isolated Pt(ads) on biaxially strained Cu(110) (ε = −1.5%, compressive) / transition-state theory on RPBE with r²SCAN+rVV10's prefactor (remark: not checked against measurements) / jump rate per path along the easiest diffusion direction at 25 °C 41000 s⁻¹ / jump rate per path along the easiest diffusion direction at 100 °C 1.4e+06 s⁻¹ / jump rate per path along the easiest diffusion direction at 250 °C 8.1e+07 s⁻¹ / jump rate per path along the easiest diffusion direction at 400 °C 7.6e+08 s⁻¹
zinc-blende ZnSe in F-43m, interstitial Mn / DD-RSH-CAM / nearest-neighbor Mn-Se distance (charge state +2) 2.50 Å / nearest-neighbor Mn-Se distance (charge state +1) 2.47 Å
O out-diffusion at the Mo/Si-terminated tetragonal MoSi2(110) surface, O coverage 5.6 atoms/nm² (3 per cell), most weakly bound atom moving from its most stable subsurface site (depth ≤ 2.15 Å) to its most stable surface site, the rest staying adsorbed / BEEF-vdW on rescaled rev-vdW-DF2 geometries (remark: not checked against measurements; metastable, as a structure with another adatom moved lies lower; a lower minimum on the inner side makes the barrier from there higher; the saddle leads to a state with another adatom moved; not the effective barrier, as the route passes a lower minimum that would trap the atom) / transition-state energy relative to the initial state, excluding zero-point energy 0.18 eV
amorphous SiO2 surface with an OH density of 4.1 nm⁻², etch step (*O)SiF3 + HF(g) + NH3(g) → *OH + NH3(g) + SiF4(g) (HF breaking the last Si-O back bond, with NH3 as the proton's relay; once the site has reacted with 1 HF), Si site with initial d(Si–F) = 1.56, 1.57, 1.57 Å and d(Si–O) = 1.59 Å, 1.45 nm² supercell / r²SCAN+rVV10 (remark: this method missed its lab check on barriers; a barrierless path may exist; a higher saddle may lie on the way; one patch of a glass that a learned potential made; one site of one small amorphous model; the product is barely a minimum; the saddle covers only a later part of the step; the saddle covers only part of the step; the surface is metastable, as it has a lower form) / activation energy of the reverse reaction, measured from the adsorbed products 0.00 eV
gaseous GaH(OEt), name: ethoxohydridogallium / binary-encounter-Bethe (BEB) theory on G0W0 levels//ωB97X-D3(BJ) (remark: not checked against measurements) / energy of the electron-impact ionisation cross-section maximum 78 eV
clean Y2O3(111) (bixbyite, space group Ia-3), surface Y atom (bonded to 5 O, and to O of the adsorbate; 1.2 Å below the adsorbate-free surface's top heavy atom; one of 2 alike) beside intact adsorbed HCOOH, adsorbed at a surface density of 0.52 × 10¹⁴ per cm² / HSE06 ΔSCF on r²SCAN+rVV10 geometries (remark: its lab check passed, but had no case like this; its calibration, in a metal, may not carry over; at best metastable, as a reacted form is lower; less sure for a transition metal in a compound) / EB(Y 3d5/2) (adsorbate-free surface E_vac = 0, calibrated to one experimental line) 161.10 eV
amorphous In-Ga oxide (In:Ga = 2:1), In atom (bonded to 5 O; to 6 O without the defect; 2.60 Å from the defect) at interstitial H (charge -1; as H on metal; nearest metals Ga at 1.6 Å, In at 2.1 Å, In at 2.6 Å, In at 3.2 Å and In at 3.5 Å) / HSE06 on r²SCAN geometries (remark: such values missed their lab check, which had only other elements; a learned potential made the glass; usually not the lowest form at this charge; the sign means little, as η is near 1) / indium-115 quadrupolar coupling C_Q -334 MHz
formation of adsorbed Cp and SiI3 from adsorbed cyclo[CH(SiI3)CHCHCHCH] on silicon-terminated C49-TiSi2(021) (axis convention a < c < b) / harmonic transition-state theory on rev-vdW-DF2 (remark: this method missed its lab check on barriers; the surface itself rearranges; an adsorbate has partly split) / log₁₀(k_−1/s⁻¹), reverse step, per site with θ = 1 for each reacting adsorbate, T = 300 °C -1.7
ordered In0.5Al0.5P in No. 115, Zr_Al defect / DD-RSH-CAM (remark: this method missed its lab check on levels) / emission FWHM at 300 K for hole capture in charge state 0 0.22 eV
Ni-segregated Cu(001)/TiN(001) coincidence interface, Γ = 1/0.83 atoms/nm², 13:9 interface supercell, twisted by 33.7°, TiN lattice strained 1.5% and 1.5% / RPBE (remark: the same calculation in r2SCAN missed its lab check; an idealized interface, with no sites tried inside the TiN) / Rice-Wang strengthening energy per solute atom (positive = strengthening, negative = embrittling), solute remaining on the Cu surface 0.58 eV
monoclinic Ga2O3, nearest-neighbor Sn_Ga–v_Ga pair, charge 0, spin 1, on the Ga site with 4 O at a mean 1.84 Å and the Ga site with 4 O at a mean 1.84 Å, about C2h symmetry, nucleus: Ga with 4 O at 1.83 to 1.88 Å, 3.27 Å from the atom with the most spin, mean of 4 alike / DD-PBE0 on HSE06 geometries / e²qQ/h for ⁶⁹Ga 15.1 MHz / local spin population from Voronoi analysis -0.001 electrons
the reaction H2O* → OH* + H* on Rh(111) precovered with 1.9 acac per nm², 1.57 nm² cell, acac: acetylacetonate / rev-vdW-DF2 / O-H bond length in the transition state (breaking bond) 1.62 Å / ν_imag of the transition state (magnitude, slab frozen) 386 cm^-1 / net Bader charge on the adsorbate in the activated complex -0.30 e / ZPE difference between transition state and initial state -0.20 eV